DD-PBE0 on HSE06 geometries predicts that the Cl–Mg complex (Cl_{O}–Mg_{Zr}) in monoclinic ZrO2 (charge 0, spin 1/2, on the O site with 3 Zr at a mean 2.09 Å, about C1 symmetry, nucleus: Zr with 6 O at 2.05 to 2.25 Å and 1 Cl at 2.67 Å, 5.1 Å from the atom with the most spin) (remark: this charge is never the stable one) has a ⁹¹Zr quadrupole coupling constant C_Q of -44.9 MHz and a site spin magnetisation (Voronoi-cell integration) of 0.009 electrons.

LAK on r2SCAN geometries predicts that a Ga atom (neighbours O at 1.86, 1.89, 1.91, 1.91 and 2.28 Å; nearest metal Zn at 2.99 Å; 2.0 Å from the defect) at an O vacancy (charge +2; the missing O was bonded to 2 Ga and 1 Zn; nearest metals Zn at 1.8 Å, Ga at 2.0 Å, Ga at 2.4 Å, Ga at 3.0 Å and Zn at 3.2 Å) in amorphous Ga-Zn oxide (Ga:Zn = 1:1) (remark: such values missed their lab check; a learned potential made the glass) has a ⁷¹Ga C_Q of -21.0 MHz and a quadrupolar asymmetry parameter η_Q of 0.31.

r2SCAN with semicore states gives an In atom (bonded to 6 O at 2.10 to 2.33 Å) in In-Ga-Zn oxide (amorphous, 2:1:2 metal atomic ratio) (sample 6, generated by quenching, no defect introduced) (remark: such values missed their lab check, which had only other elements; a learned potential made the glass) a ¹¹⁵In nuclear quadrupole coupling constant (C_Q) of 232 MHz.

PBEsol on rescaled r2SCAN geometries gives interstitial O paired with Mn substituting for Cu in tetragonal CuAl2 (space group No. 140) (θ-phase, 96 lattice sites per supercell, pair distance 5.69 Å, sharing no host neighbours, O sitting next to 4 Al atoms) (remark: not checked against measurements; the functionals find different magnetic states) an E_b (positive if bound) of -0.014 eV.

DFT (r2SCAN) predicts that Cu substituting for Mo at the coincidence interface of tetragonal MoSi2(110) with β-Si3N4(0001) (area per solute 0.53 nm², supercell with 3:1 surface cells, rotation angle 29.9°, in-plane strains in Si3N4 of 3.1% and 2.8%) (remark: not checked against measurements; an idealized interface, with no sites tried inside the Si3N4; the fracture surfaces are metastable) has an energy to move a solute from a substitutional site in bulk MoSi2 to the MoSi2 fracture surface (negative if bound) of -3.04 eV.

HSE06 at r2SCAN's lattice predicts that the B–Sb complex (B_{Ge}–Sb_{Si}) in zinc blende SiGe (space group No. 216) (chemically ordered alloy, defect charge 0, point group C_3v) has a B–Si separation averaged over 3 neighbours of the defect's boron atom (64-site supercell, single-k-point sampling) of 2.079 Å.

ωB97M-V/SMD//B3LYP-D4 with no outer waters gives the aqueous conversion of [WO(C6H4O2)2(OH)]⁻ (distorted octahedral, singlet, ligand bound by 4 phenolic O) to [WO2(C6H4O2)(C6H5O2)(H2O)]⁻ (octahedral, singlet, ligand bound by 3 phenolic O, protonated at phenolic O) (balanced by liquid water; ligand, in any protonation state: catecholate) (remark: not checked against measurements) a standard free energy change ΔG° at 25 °C of 10.9 kJ mol⁻¹.

PBEsol ΔSCF on r2SCAN+rVV10 geometries predicts that a surface O atom (bonded to H and 2 Al, and to Al of the adsorbate; donating 2 H bonds to O; level with the adsorbate-free surface's top heavy atom; one of 3 alike) beside intact adsorbed Al2Cl6 on hydroxylated α-Al2O3(0001), with 15.3 bridging OH per nm² (coverage 0.73 per nm²) (remark: its lab check passed, but had no case like this; partly dissociated, with a bond stretched by over 18%) has an O 1s BE (vs. E_vac of the adsorbate-free surface, one-point calibration to experiment) of 536.43 eV and a XPS chemical shift of O 1s from the substrate component of 2.09 eV.

B3LYP-D4/C-PCM predicts that the second transition state in the aqueous cleavage of the Si-N bond of Si(NH2)3-NH2 (a cluster model of silicon nitride) by acid hydrolysis with H3O⁺ (2 further explicit waters, etchant at 1 mol/L, associative path; at this point: 3 H transfers) has a Si(central)–N(leaving) bond length of 1.788 Å and an imaginary-mode frequency ν_i (magnitude) of 601 cm⁻¹.

r2SCAN+rVV10 predicts that the band of the torsion of OH bonded to Si (one mode per cell) at the reacting site after the step O-SiMe3* + HfCl4 → O-HfCl3* + SiMe3Cl (earlier: SiMe3(NMe2) binds at O-H and loses NMe2 as HNMe2) on OH-terminated α-cristobalite SiO2(101) with 4.9 single Si-OH groups per nm² (1.6 nm² supercell) (remark: such values missed their lab check in r2SCAN+rVV10; the product may have lower forms) has a harmonic vibrational frequency of 503 cm⁻¹ and a harmonic band position after H → D exchange of 365 cm⁻¹.

HSE06 ΔSCF on r2SCAN+rVV10 geometries predicts that a C atom (in C2H3O2; bonded to 3 H and C) of reacted acetic acid (split into C2H3O2 (on Si) and H (on N)) on clean β-Si3N4(10-10) surface (surface concentration Γ = 0.76 nm⁻²) (remark: not checked against measurements; other products may be lower; less sure, as electrons probably drifted into a level that the hole pulls down) has a C 1s XPS chemical shift referenced to the C atom bonded to C and 3 H in the free AcOH molecule of 1.12 eV.

DFT (r2SCAN) predicts that an H atom (of a hydroxyl; nearest O at 0.977 and 1.74 Å; its O has Ga at 1.93 Å (which has 5 O), In at 2.14 Å (6 O)) at interstitial H (charge -1; as a hydroxyl; nearest metals In at 2.6 Å, Ga at 2.6 Å, In at 2.7 Å, Ga at 2.8 Å and In at 2.8 Å) in amorphous In-Ga-Zn oxide (In:Ga:Zn = 2:3:1) (remark: such values missed their lab check, which had only other elements; a learned potential made the glass; metals trap two of the electrons, and in HSE06 such forms are almost never as stable as charge +1; includes a lasting rearrangement of the glass) has a nuclear quadrupole coupling constant C_Q of ²H of 0.245 MHz and a quadrupolar asymmetry parameter η_Q of 0.04.

r2SCAN on r2SCAN+rVV10 geometries gives a C atom (bonded to 3 H, and to Ga of the surface) of intact adsorbed AlMe3 on clean (10-10) surface of GaN (surface concentration Γ = 1.01 nm⁻²) (remark: partly dissociated, with a bond stretched by over 18%; at best metastable, as a reacted form is lower) a ground-state q_Bader(C) of -0.45 e, a final-state Bader charge of C, including the core-hole charge of -1.27 e and an extra electrons in the adsorbate's Bader volumes with the core hole relative to the ground state (overestimate of charge transfer) of 0.32.

RPBE//rev-vdW-DF2 predicts that surface decomposition of CH2CHCH* to CHCHCH* + H* on the Si termination of Mo5Si3(110) has an activation energy (E_a) relative to the adsorbed reactant state of 0.82 eV.

hybrid DFT (HSE06) gives Bi on Al's site in luzonite Ga3AlAs4 (space group P-43m) (an ordered alloy) a most positive stable charge state of 2 e and a lowest stable net charge of 0.00 e.

rev-vdW-DF2 predicts that Al(CH3)2Cl* → Al(CH3)2* + Cl* on I-precovered, Al-terminated Al3Ti(110) (6.4 I/nm²) (1.4 nm² surface supercell) (remark: the layer has a lower arrangement that the search missed; the saddle has no imaginary mode on a rigid slab; the surface itself rearranges; counts from the reactant's rearranged layer; the top may be too high, as its layer is in a higher form than the reactant's) has an Al-Cl separation at the saddle point for the dissociating bond of 2.61 Å, a Bader charge on the adsorbate in the transition state (net) of -0.15 e and a zero-point energy correction to the forward activation energy of -0.01 eV.

PBEsol on HSE06 geometries predicts that the N–H complex (N_{O}–H_{i}) in cubic Y2O3 (space group No. 206) (charge -1, spin 1/2, about C1 symmetry, nucleus: Y with 6 O at 2.24 to 2.39 Å, 3.78 Å from the atom with the most spin) (remark: this charge is never the stable one) has a site spin magnetisation (Voronoi-cell integration) of 0.128 electrons.

DFT (r2SCAN) predicts that a Ga atom (neighbours O at 1.84, 1.84 and 1.86 Å; H at 1.56 Å; nearest metal Ga at 3.04 Å; 1.56 Å from the defect) at an O vacancy holding one H (charge 0; as H on metal; the missing O was bonded to 4 Ga; nearest metals Ga at 1.7 Å, Ga at 2.2 Å, Ga at 2.2 Å, Ga at 2.3 Å and Ga at 3.4 Å) in amorphous-phase Ga2O3 (remark: a learned potential made the glass; this form is never the stable one in HSE06) has a s contribution to the local spin moment in the PAW sphere of 0.008 electrons, a p-projected spin density integrated over the atomic PAW sphere of 0.011 electrons and a local d spin magnetization in the PAW sphere of 0.003 electrons.

RPBE//rev-vdW-DF2 predicts that the reaction of adsorbed MoF5 with adsorbed H to produce adsorbed MoF4 and HF on the Mo/N-terminated (001) surface of β-Mo2N (remark: this method puts whole depositions too far uphill) has a ΔE of reaction with adsorbates at infinite separation of 1.07 eV.

r2SCAN-D4//ωB97X-D3(BJ) predicts that the pre-reactive complex of the abstraction YCl3 + SiCl3 → YCl2 + SiCl4 in the gas phase (multiplicity: doublet) (remark: not checked against measurements) has a H(298 K) − ΣH(free reactants, 298 K) of -65.8 kJ mol⁻¹.

ωB97X-D3(BJ) gives gaseous Ti(SiH3)(NMe2)3⁻ (doublet, anion of: tris(dimethylamido)(silyl)titanium) a widest angle at titanium between Ti–N and Ti–Si bonds of 109 deg.

RPBE on r2SCAN geometries gives one impact of a neutral 25 eV Ar atom on bare Si(100), with buckled dimers (p(2×2)) (incident at 30° from the normal, on a line that passes 0.69 Å from Si at the top and 1.27 Å from Si 1.4 Å below the top, slab at 0 K, at the moment of the greatest force on the projectile) (remark: not checked against measurements; one trajectory, not a mean) a P.E. w.r.t. the resting slab and a non-interacting projectile of 9.85 eV.

DFT (r2SCAN) predicts that Ru at the coincidence boundary between Ir (111) and TiN (001) (area per solute 1.02 nm², supercell with 16:11 surface cells, rotation angle 4.3°, in-plane strains in TiN of 3.6% and 0.3%) (remark: not checked against measurements; an idealized interface, with no sites tried inside the TiN) has a solute segregation energy to the free Ir fracture surface relative to a substitutional site in bulk Ir (negative if bound) of -0.10 eV.

DFT (r2SCAN) predicts that (111) cleavage through a layer of substitutional Nb on Co sites in cubic CoSi2 (space group No. 225) (fluorite lattice, Nb sheet at 2.05 per nm² = 1 per 4 2D primitive cells, neutral cell, interplanar spacing at the cut 1.53 Å, Si termination on both cleaved faces) has a decohesion energy without relaxation at a separation of 0.25 Å beyond the equilibrium interplanar spacing of 0.379 J m-2, a decohesion energy without relaxation at a separation of 0.45 Å beyond the equilibrium interplanar spacing of 0.935 J m-2, a decohesion energy without relaxation at a separation of 0.65 Å beyond the equilibrium interplanar spacing of 1.493 J m-2, a decohesion energy without relaxation at a separation of 0.9 Å beyond the equilibrium interplanar spacing of 2.069 J m-2, a decohesion energy without relaxation at a separation of 1.4 Å beyond the equilibrium interplanar spacing of 2.758 J m-2 and a decohesion energy without relaxation at a separation of 2.2 Å beyond the equilibrium interplanar spacing of 3.123 J m-2.

optB88-vdW//rev-vdW-DF2 predicts that the surface reaction Rh(CH2CHCH2)(CO)2_ads → Rh(CH2CHCH)(CO)2_ads + H_ads on Rh(111) with 7.9 × 10¹⁴ cm⁻² of preadsorbed CO (1.01 nm² surface supercell) (remark: the same calculation in rev-vdW-DF2 missed its lab check on clean surfaces' barriers; the barrier may be too high, as the path starts above the reactants' lowest state; the layer rearranges into a higher form than its reference, and a lower one may exist) has an activation energy (E_a) relative to the adsorbed reactant state of 1.16 eV, a transition-state energy relative to the gas-phase reactant of -1.05 eV and an E_TS(covered) − E_TS(clean), both relative to the gas phase of 1.31 eV.

r2SCAN+rVV10 + transition-state theory with a kT/h prefactor gives an O vacancy near the interface of SiO2 on the polar faces of GaN (1.2 Å into the amorphous SiO2 from interface 1, the Ga face, (0001), of GaN against SiO2, total charge 0, reaction: the O vacancy + H2 → 2 H on its cations) (remark: one path at one site in one model; more than one step, with one saddle converged; not checked against measurements) a base-10 logarithm of the zero-point-corrected forward rate in s⁻¹ at 125 °C of -8.6, a base-10 logarithm of the zero-point-corrected forward rate in s⁻¹ at 400 °C of 0.4, a log10 k_r (s⁻¹, ZPE-corrected, T = 125 °C) of -18.3 and a log10 k_r (s⁻¹, ZPE-corrected, T = 400 °C) of -5.3.

transition-state theory on PBEsol predicts that one Ir atom adsorbed on the Al(111) slab with an applied equibiaxial tensile strain of 1.5% (remark: not checked against measurements; the adatom is metastable, as it's lower once it enters or rearranges the surface; it's partly embedded in the top layer; the prefactor is assumed, and may be tenfold off; only a scale, as the barrier is under 3 kT) has a site-exchange rate per path with a top-layer atom, 25 °C of 4.2e+12 s⁻¹, a site-exchange rate per path with a top-layer atom, 100 °C of 5.7e+12 s⁻¹, a site-exchange rate per path with a top-layer atom, 250 °C of 8.7e+12 s⁻¹ and a site-exchange rate per path with a top-layer atom, 400 °C of 1.2e+13 s⁻¹.

CCSD(T)//ωB97X-D3(BJ) gives the gas-phase ligand exchange GeCl4 + BBr3 → GeBrCl3 + BBr2Cl (remark: not checked against measurements; its basis overbinds saddles with such heavy atoms, so the barrier is probably too low) an activation enthalpy at 298 K relative to the separated reactants on the singlet surface of 108.0 kJ mol⁻¹.

CCSD(T)//ωB97X-D3(BJ) predicts that the gas-phase dissociation V(iPr)Cl3 → V(iPr)Cl2 + Cl (remark: not checked against measurements; some of this molecule's thresholds have a large triples correction) has a bond dissociation energy at 0 K of 3.56 eV.

hybrid DFT (HSE06) gives a Si vacancy near the SiO2 interface on both polar faces of 4H-SiC (model 4) (1.3 Å into the 4H-SiC from interface 2, the C face, (000-1), of 4H-SiC against SiO2, at a site bonded to 4 C, Fermi level at the VBM of 4H-SiC, against Si) (remark: one site in one model; not checked against measurements) a formation energy for a defect charge of -3 of 14.17 eV and a formation energy for a defect charge of -4 of 18.64 eV.

hybrid DFT (HSE06) predicts that V_Si near the interface of HfO2/SiO2 on Si(110) (0.6 Å into the Si from interface 4, the lower (110) face of Si against SiO2, at a site bonded to 1 O + 3 Si, Fermi level at the VBM of Si, against Si) (remark: one site in one model; the defect moves or rebonds away from this site; includes a wider rearrangement of the stack; not converged with the cell's size; not checked against measurements) has a formation energy for a defect charge of -2 of 5.62 eV.

optB88-vdW//rev-vdW-DF2 predicts that RuO(CH2CHCHCH2) adsorbed on Ru(10-15) precovered with 8.9 O per nm² (1.35 nm² cell) (remark: the same calculation in rev-vdW-DF2 missed its lab check on clean surfaces; the layer rearranges into a higher form than its reference, and a lower one may exist; a bond is so stretched that an adsorbate may be little more than its pieces; the search may have missed a lower arrangement of the layer) has a change in adsorption energy relative to the clean surface (positive = weaker binding) of 2.11 eV.